Computed values

compound	case	method	nearest-neighbour Cu–O distance [Å]
Cu adatom on free-standing 1L 1H-TaS₂ with one top-face S atom exchanged for O	adsorbed from above	rev-vdW-DF2	2.20